Calculated properties

We ran r2SCAN+D3(BJ) on a sheet of Pt4SSe4Te3 in Pm (1 layer) and found that its cleavage energy is 0.53 J/m².
When a sheet of PH4Br in P4/nmm (2 layers) is calculated with HSE06+D3, the cleavage energy is 0.78 J/m².
We ran r2SCAN+D3(BJ) on an ultrathin sheet of PdGeSe4 in #10 (thickness of 2 layers) and found that its cleavage energy is 0.35 J/m².
We ran rVV10 on an ultrathin sheet of Ta2W2MoS10 in #8 (1-layer) and found that its cleavage energy is 0.47 J/m².
We ran rVV10 on an ultrathin sheet of Hf2TaSSe5 in #8 (thickness of 2 layers) and found that its cleavage energy is 0.43 J/m².
We ran rVV10 on an ultrathin sheet of SbSeO in #5 (1-layer) and found that its cleavage energy is 0.50 J/m².
When an ultrathin sheet of α-gallium(II) telluride (1-layer) is calculated with MACE-MPA-0+D3(BJ) (machine-learned potential), the cleavage energy is 0.33 J/m².
When an ultrathin sheet of NbS2 (niobium disulphide) in #187 (thickness of 3 layers) is calculated with r2SCAN+D3(BJ), the cleavage energy is 0.45 J/m².
We ran rVV10 on a sheet of In5Ga3Te4Se4 in Cm (1 layer) and found that its cleavage energy is 0.40 J/m².
We ran HSE06+D3 on an ultrathin sheet of Zr2Sn3Se10 in #12 (thickness of 2 layers) and found that its cleavage energy is 0.23 J/m².
When an ultrathin sheet of MgCd2Cl6 in #12 (1-layer) is calculated with SevenNet-l3i5+D3(BJ) (machine-learned potential), the cleavage energy is 0.20 J/m².
We ran DFT-LDA on an ultrathin sheet of CaGe2P2 in #166 (thickness of 2 layers) and found that its cleavage energy is 0.88 J/m².